DFT results

We ran HSE06 on r2SCAN geometries on an O atom (bonded to 2 In, 1 Ga and 1 Zn; 3.50 Å from the defect) at interstitial H (charge -1; as H on metal; nearest metals In at 1.8 Å, In at 2.1 Å, In at 2.8 Å, Ga at 3.1 Å and In at 3.2 Å) in a-In–Ga–Zn–O with cation ratio In:Ga:Zn = 2:1:1 (remark: such values missed their lab check; a learned potential made the glass; usually not the lowest form at this charge) and found that its quadrupole coupling C_Q of ¹⁷O is 1.83 MHz.
When an O atom (bonded to 2 Ga and 2 Zn; 2.79 Å from the defect) at interstitial H (charge -1; as H on metal; nearest metals Zn at 1.6 Å, Zn at 1.7 Å, Ga at 2.8 Å, Ga at 3.3 Å and Zn at 3.4 Å) in amorphous Ga-Zn oxide (Ga:Zn = 1:1) is calculated with r2SCAN (remark: such values missed their lab check; a learned potential made the glass; usually not the lowest form at this charge; includes a lasting rearrangement of the glass), the quadrupole coupling C_Q of ¹⁷O is 1.90 MHz and the field-gradient asymmetry η is 0.89.
When an O atom (bonded to 1 In and 2 Ga; 3.14 Å from the defect) at interstitial H (charge +1; as a hydroxyl; nearest metals Ga at 2.2 Å, Ga at 2.4 Å, Ga at 2.5 Å, In at 2.9 Å and Ga at 3.3 Å) in amorphous oxide of In and Ga in the atomic ratio 1:2 is calculated with HSE06 on r2SCAN geometries (remark: such values missed their lab check; a learned potential made the glass), the quadrupole coupling C_Q of ¹⁷O is 4.70 MHz.
When an O atom (bonded to 3 In; 3.75 Å from the defect) at interstitial H (charge -1; as a hydroxyl; nearest metals Zn at 2.2 Å, In at 2.4 Å, In at 2.5 Å, In at 2.7 Å and In at 3.1 Å) in amorphous oxide of In and Zn in the atomic ratio 5:1 is calculated with HSE06 on r2SCAN geometries (remark: such values missed their lab check; a learned potential made the glass; the structure isn't a minimum in HSE06; it may ionize in a larger cell; metals trap two of the electrons, and in HSE06 such forms are almost never as stable as charge +1; includes a lasting rearrangement of the glass), the quadrupole coupling C_Q of ¹⁷O is 5.98 MHz.
We ran r2SCAN with semicore states on an O atom (bonded to 2 In and 2 Ga at 1.93 to 2.42 Å) in a-In–Ga–Zn–O with cation ratio In:Ga:Zn = 2:1:2 (defect-free, melt-quenched sample 7) (remark: such values missed their lab check; a learned potential made the glass; the sign means little, as η is near 1) and found that its quadrupole coupling C_Q of ¹⁷O is 2.37 MHz.
When an O atom (bonded to 2 In and 2 Zn at 1.97 to 2.19 Å) in amorphous In-Ga-Zn oxide (In:Ga:Zn = 5:1:3) (defect-free, quenched sample 5) is calculated with LAK on r2SCAN geometries (remark: such values missed their lab check; a learned potential made the glass), the quadrupole coupling C_Q of ¹⁷O is 2.73 MHz.
When an O atom (of a hydroxyl; neighbours Zn at 2.04 Å (which has 4 O), Zn at 2.16 Å (6 O), Zn at 2.19 Å (4 O); H at 0.964 Å; 0.96 Å from the defect) at interstitial H (charge -1; as a hydroxyl; nearest metals Zn at 2.5 Å, Zn at 2.7 Å, Zn at 2.8 Å, Zn at 2.8 Å and Ga at 3.0 Å) in a-In–Ga–Zn–O with cation ratio In:Ga:Zn = 1:1:4 is calculated with r2SCAN (remark: such values missed their lab check; a learned potential made the glass; metals trap two of the electrons, and in HSE06 such forms are almost never as stable as charge +1), the quadrupole coupling C_Q of ¹⁷O is -7.74 MHz and the field-gradient asymmetry η is 0.45.
When an O atom (bonded to 3 In; 2.69 Å from the defect) at an O vacancy (charge +2; the missing O was bonded to 2 In and 1 Ga; nearest metals In at 2.2 Å, In at 2.2 Å, Ga at 2.9 Å, In at 3.1 Å and Ga at 3.2 Å) in amorphous In-Ga oxide (In:Ga = 2:1) is calculated with LAK on r2SCAN geometries (remark: such values missed their lab check; a learned potential made the glass), the quadrupole coupling C_Q of ¹⁷O is 4.90 MHz.
When an O atom (bonded to 2 Ga and 1 Zn; 3.30 Å from the defect) at interstitial H (charge -1; as a hydroxyl; nearest metals Ga at 2.3 Å, Zn at 2.5 Å, Ga at 2.5 Å, Ga at 2.8 Å and Zn at 3.0 Å) in a-In–Ga–Zn–O with cation ratio In:Ga:Zn = 1:1:2 is calculated with HSE06 on r2SCAN geometries (remark: such values missed their lab check; a learned potential made the glass; metals trap two of the electrons, and in HSE06 such forms are almost never as stable as charge +1; includes a lasting rearrangement of the glass), the quadrupole coupling C_Q of ¹⁷O is 5.23 MHz.
When an O atom (bonded to 3 In and 1 Zn at 1.94 to 2.29 Å) in a-In–Ga–Zn–O with cation ratio In:Ga:Zn = 2:1:3 (defect-free, melt-quenched sample 6) is calculated with r2SCAN with semicore states (remark: such values missed their lab check; a learned potential made the glass), the quadrupole coupling C_Q of ¹⁷O is 3.43 MHz.
When an O atom (bonded to 4 In at 2.10 to 2.45 Å) in amorphous In₂O₃ (defect-free, melt-quenched sample 5) is calculated with LAK on r2SCAN geometries (remark: such values missed their lab check; a learned potential made the glass), the quadrupole coupling C_Q of ¹⁷O is -3.30 MHz.
We ran r2SCAN on an O atom (bonded to 1 Ga and 2 Zn; to 1 In, 1 Ga and 2 Zn without the defect; 1.82 Å from the defect) at interstitial H (charge -1; as a hydroxyl; nearest metals Zn at 2.6 Å, Zn at 2.6 Å, Zn at 2.6 Å, Ga at 2.7 Å and Zn at 2.7 Å) in a-In–Ga–Zn–O with cation ratio In:Ga:Zn = 1:3:6 (remark: such values missed their lab check; a learned potential made the glass; metals trap two of the electrons, and in HSE06 such forms are almost never as stable as charge +1; includes a lasting rearrangement of the glass) and found that its quadrupole coupling C_Q of ¹⁷O is 4.55 MHz and its field-gradient asymmetry η is 0.26.